DFT results

Crystal & Space group & System & Method & Remark & Result \\
\hline
Hf2TeSe6 & P-31m & - & rev-vdW-DF2 & - & hole effective mass (harmonic mean over directions) 0.426 m_e \\
CsZnP & P6̄m2 & under uniaxial strain of -1.6% in the [11̄00] direction & vdW-DF2 & - & hole effective mass (harmonic mean over directions) 0.215 m_e; ΔE vs. the undeformed cell 1.725 meV per atom; uniaxial stress σ (positive in tension) -1.148 GPa \\
Pb3HgS4 & P1 & - & r2SCAN meta-GGA & doubtful & hole effective mass (harmonic mean over directions) 0.235 m_e \\
NiAs-type MgTe & P6₃/mmc & +1% uniaxial deformation along [11̄00], cell otherwise fixed & GLLB-SC & - & hole effective mass (harmonic mean over directions) 0.362 m_e \\
Ba₂HgMoO₆ & Fm3̄m & - & DFT-LDA & doubtful & hole effective mass (harmonic mean over directions) 0.545 m_e \\
ordered Mg₀.₈Zn₀.₂S & R3m & under uniaxial strain of +1.5% in the [112̄0] direction & r2SCAN meta-GGA & - & hole effective mass (harmonic mean over directions) 0.712 m_e; ΔE vs. the undeformed cell 0.957 meV per atom; uniaxial stress σ (positive in tension) 0.943 GPa \\
Hg2Mg5S4Se3 & R3m & +1.5% biaxial strain in the (11-20) plane & DFT (PBEsol) & doubtful: the gap is so narrow that the bands may be inverted & hole effective mass (harmonic mean over directions) 0.196 m_e \\
Cs₃Rb₂CuBiSb & R3m & - & GLLB-SC & doubtful & hole effective mass (harmonic mean over directions) 1.428 m_e \\
SrScAgTe₃ & Cmcm & - & DFT (PBEsol) & doubtful: the gap is so narrow that the bands may be inverted & hole effective mass (harmonic mean over directions) 0.234 m_e \\
MgZn₅O₆ & C222 & +1.6% biaxial strain parallel to (010) & vdW-DF-cx & - & hole effective mass (harmonic mean over directions) 0.580 m_e \\
LaScAl2O6 & P4/mmm & +1.5% shear strain between [100] and [001] & r2SCAN meta-GGA & - & hole effective mass (harmonic mean over directions) 0.789 m_e; ΔE vs. the undeformed cell 1.024 meV per atom; shear stress τ 2.164 GPa \\
Al8C2S7O & Cm & +0.75% biaxial strain in the (010) plane & DFT (PBEsol) & - & hole effective mass (harmonic mean over directions) 1.021 m_e; ΔE vs. the undeformed cell 0.591 meV per atom; average in-plane stress (tensile positive) 0.747 GPa \\